Calculated properties

| formula | symmetry | system | functional | remark | electron effective mass [electron masses] |
|---|---|---|---|---|---|
| TiNiSi | F-43m | - | TASK | - | 0.90 |
| zinc-blende SiGe | F-43m | - | PBEsol | - | 0.27 |
| Ca2ZnN2 | I4/mmm | +1.6% biaxial strain in the (001) plane, other dimensions held | PBE | doubtful | 1.30 |
| ordered Mg0.5Hg0.5S | P-4m2 | uniaxial [001] strain of -2% | PBEsol | - | 0.14 |